Task: estimate the PBE result for ScInAlGaN$_{4}$ in P2/m (remark: doubtful: it includes the strain energy of another functional's geometry).
Answer: mixing energy relative to ScInAl$_{2}$N$_{4}$ and ScInGa$_{2}$N$_{4}$ in the P2/m structure 11.95 meV atom⁻¹